Computed values

Formula; Space group; System; Functional; Result
NbMo2Si6; C222; +2% biaxial strain in the (001) plane, other dimensions held; SevenNet-0 (machine-learned potential); lowest Γ-point phonon frequency excluding acoustic modes (imaginary reported as negative) 84.85 cm⁻¹
BaHfP2O8; #12; under uniaxial strain of -1.5% in the [001] direction; PBEsol; "lowest Γ-point phonon frequency excluding acoustic modes (imaginary reported as negative) 31.30 cm⁻¹; orientationally averaged electronic relative permittivity εr,∞ 3.049; mean long-wavelength refractive index 1.746"
In2Al2P3Bi; #38; -; r2SCAN; "lowest Γ-point phonon frequency excluding acoustic modes (imaginary reported as negative) 40.90 cm⁻¹; directionally averaged lattice thermal conductivity κL at 300 K 12.44 W m⁻¹ K⁻¹; isotopically pure lattice thermal conductivity κ_pure at 300 K, averaged over x, y and z 12.45 W m⁻¹ K⁻¹"
KBeP; #187; -; HSEsol; lowest Γ-point phonon frequency excluding acoustic modes (imaginary reported as negative) 131.7 cm⁻¹
MoZn2Al; P4/mmm; +3% shear strain between [100] and [001]; PET-OMAD-S (machine-learned potential); lowest Γ-point phonon frequency excluding acoustic modes (imaginary reported as negative) 167.8 cm⁻¹
Ti2NiAl3; #166; -; r2SCAN; lowest Γ-point phonon frequency excluding acoustic modes (imaginary reported as negative) 124.9 cm⁻¹
Y2TeH4; #166; -; r2SCAN; lowest Γ-point phonon frequency excluding acoustic modes (imaginary reported as negative) 107.4 cm⁻¹
BaScSiF; #129; under biaxial strain of +1.5% in the (100) plane, other dimensions fixed; r2SCAN; lowest Γ-point phonon frequency excluding acoustic modes (imaginary reported as negative) 54.49 cm⁻¹
BaLaGa2O6; #225; -; HSE06; lowest Γ-point phonon frequency excluding acoustic modes (imaginary reported as negative) -141.0 cm⁻¹
ZnSnBi2; #122; -; PET-OMat-S (machine-learned potential); lowest Γ-point phonon frequency excluding acoustic modes (imaginary reported as negative) 33.65 cm⁻¹
Rb2MnI5Br; #107; -; SevenNet-l3i5 (machine-learned potential); lowest Γ-point phonon frequency excluding acoustic modes (imaginary reported as negative) 13.99 cm⁻¹
ZrPd3Au2; Cmmm; +2% biaxial strain in the (001) plane, other dimensions held; r2SCAN; lowest Γ-point phonon frequency excluding acoustic modes (imaginary reported as negative) 69.55 cm⁻¹
AuGeTe4; C2/m; -; HSE06; lowest Γ-point phonon frequency excluding acoustic modes (imaginary reported as negative) 45.25 cm⁻¹
Ti2Pt2NiCuAl2; #115; under uniaxial strain of -3% in the [001] direction; r2SCAN; lowest Γ-point phonon frequency excluding acoustic modes (imaginary reported as negative) -36.34 cm⁻¹
TiAu4; #87; under uniaxial strain of +1.5% in the [100] direction; r2SCAN; lowest Γ-point phonon frequency excluding acoustic modes (imaginary reported as negative) 63.99 cm⁻¹
MgNiZn; #74; -; PBEsol; "lowest Γ-point phonon frequency excluding acoustic modes (imaginary reported as negative) 103.6 cm⁻¹; electron-phonon coupling constant λ 0.200; electronic mean free path at T = 300 K 16.01 nm"